Within PBEsol, MgAu2SnS4 [I-4] (on the lattice of MgAg2SnS4) is found to have a mean nearest-neighbour (NN) spacing of 2.460 Å and an average of the 4 shortest interatomic distances from the Au site of 2.482 Å.